First-principles data

bare monoclinic-phase HfO2 (001) substrate, surface Hf atom (bonded to 6 O, and to Cl of the adsorbate; 0.6 Å below the adsorbate-free surface's top heavy atom) beside intact adsorbed MoO2Cl2, coverage 0.95 per nm² by r2SCAN on r2SCAN+rVV10 geometries (remark: the surface is metastable, as it has a lower form; partly dissociated, with a bond stretched by over 18%; at best metastable, as a reacted form is lower; a bond of the surface opens) -> Bader effective charge of hafnium in the ground state 2.61 e, Bader charge of Hf with the core hole (hole charge included) 2.73 e